Simulation summary

Al1 Au1 Ti1 (space group #216)
functional: PET-OMAD-S (machine-learned potential)
remark: without LO-TO splitting
highest zone-center phonon frequency: 283 cm-1

Fe5Ni (space group C2/m)
functional: EAM (force field)
remark: not the ground state; without LO-TO splitting
highest zone-center phonon frequency: 304 cm-1

Ag5 Cu2 (space group #139)
functional: PET-MAD-S 1.6 (machine-learned potential)
remark: without LO-TO splitting
highest zone-center phonon frequency: 205 cm-1

Ga1 In1 N5 Sc3 (space group #44)
functional: DFT (PBEsol)
remark: without LO-TO splitting
highest zone-center phonon frequency: 638 cm-1

Cr2 N5 Ti3 (space group #71)
functional: PET-OMat-S (machine-learned potential)
remark: without LO-TO splitting
highest zone-center phonon frequency: 582 cm-1

In1 Mg1 N2 Ti4 (space group #187)
functional: SevenNet-0 (machine-learned potential)
remark: without LO-TO splitting
highest zone-center phonon frequency: 480 cm-1

Pd3 Pt5 (space group #123)
functional: DFT (PBEsol)
remark: without LO-TO splitting
highest zone-center phonon frequency: 212 cm-1

AgCd2AlO4 (space group I-42m)
functional: MACE-MPA-0 (machine-learned potential)
remark: without LO-TO splitting
highest zone-center phonon frequency: 651 cm-1

As2 Ga5 P1 Sb2 (space group #119)
functional: SevenNet-0 (machine-learned potential)
remark: without LO-TO splitting
highest zone-center phonon frequency: 297 cm-1

K2SrCd2O4 (space group C2/m)
functional: DFT (PBEsol)
remark: without LO-TO splitting
highest zone-center phonon frequency: 494 cm-1

ScSeS (space group C2/m)
functional: DFT (PBEsol)
remark: without LO-TO splitting
highest zone-center phonon frequency: 322 cm-1

S6 Y5 (space group #12)
functional: MACE-MPA-0 (machine-learned potential)
remark: without LO-TO splitting
highest zone-center phonon frequency: 291 cm-1